{"compound": "beta-beryllium monoxide", "system": "+2% biaxial strain in the (110) plane", "method": "G0W0+BSE", "refractive index at 589 nm with excitons": 1.708, "expt.": "unstrained BeO (bromellite, P63mc): refractive index 1.728 (single crystal, birefringent)"}
{"compound": "HfZrGe2O8", "space_group": "I-4m2", "method": "HSE06+BSE", "refractive index at 589 nm with excitons": 2.078}